We ran VASP (PBEsol) on Ru (10-12) twin boundary co-doped with Ge and Si and found that its ideal work of adhesion is 5.45 J/m², its GB embrittlement potency is 0.915 eV per solute and its GB expansion δz is 0.743 Å.
We ran PBE on the Cu Σ5(210) grain boundary co-doped with B and Y and found that its ideal work of adhesion is 2.57 J/m², its E_seg is -1.72 eV per solute, its segregation energy of the least favorably bound solute is -1.61 eV and its GB expansion δz is 1.14 Å.
We ran PBE on the TiC/2.2 nm HfO2/0.4 nm SiO2 gate stack with 1 La in the cap plane, 3 vacancies in the oxygen plane, 4 vacancies in the contact plane, and 1 N and 2 O in the second plane and found that its ideal work of adhesion is 7.98 J/m².
When TiN electrode on a HfO2/SiO2 bilayer (2.8 nm/0.7 nm) with the oxygen plane missing 3 of its atoms, the contact plane missing 4 and the second plane containing 4 carbon is calculated with PBE, the ideal work of adhesion is 9.09 J/m².
When the type-B CoSi2/Si interface with 1/3 ML P in plane 0 and a doping concentration of 2 × 10²⁰ cm⁻³ is calculated with PBE, the ideal work of adhesion is 2.44 J/m².
We ran PBEsol on Ca on 2-plane BeTe on Ge(110) and found that its ideal work of adhesion is 1.29 J/m².
When NbN-gated 2.5 nm HfO2 on 0.4 nm SiO2 IL (Sc ×3 in cap plane, N ×3 in O plane) is calculated with PBE, the ideal work of adhesion is 4.30 J/m².
We ran our DFT code (LDA) on the Hf3Si5 contact to 3 × 10²⁰ cm⁻³ doped Si with 1/3 monolayer of Zn in atomic plane 1 and found that its ideal work of adhesion is 2.52 J/m², its Fermi-level depth (in the slab's own bands) is 0.00 eV, its log10 of the n-type specific contact resistance is -9.25 Ω cm² and its log10 of the p-type contact resistance-area product is -8.86 Ω cm².
We ran PBE on Cu Σ5(310) with O and Y and found that its ideal work of adhesion is 1.13 J/m², its E_seg is -2.54 eV per solute, its GB embrittlement potency is 0.813 eV per solute and its segregation energy of the least favorably bound solute is -2.91 eV.
We ran our DFT code (PBE) on the Ta Σ5(210) GB with Be and found that its ideal work of adhesion is 4.20 J/m², its GB embrittlement potency is -0.855 eV per solute, its segregation energy of the least favorably bound solute is -2.06 eV and its GB expansion δz is 0.523 Å.
When NiSi2 on Si, type A, 1/3 P in plane 0, doped to 3 × 10²⁰ cm⁻³ is calculated with PBEsol, the ideal work of adhesion is 2.53 J/m² and the Fermi-level depth (in the slab's own bands) is 0.00 eV.
We ran VASP (PBEsol) on Ag Σ5(310) with Cu and Y and found that its ideal work of adhesion is 2.39 J/m², its E_seg is -0.698 eV per solute and its GB expansion δz is 1.65 Å.
When the HfN–HfO2–SiO2 heterostructure with 2.1 nm of HfO2, 0.5 nm of SiO2 and an oxygen plane hosting 3 C is calculated with PBEsol rigid separation, the ideal work of adhesion is 9.15 J/m².
We ran our DFT code (PBE) on Ti Σ7(21-30) grain boundary with Ru and found that its ideal work of adhesion is 3.54 J/m², its E_seg is -1.07 eV per solute, its segregation energy of the least favorably bound solute is -1.07 eV and its GB expansion δz is 0.411 Å.
When the SiO2(0.7 nm)/HfO2(2.5 nm)/MoC structure whose capping and contact planes respectively contain 2 Sc and 1 Nb is calculated with PBEsol rigid separation, the ideal work of adhesion is 5.44 J/m².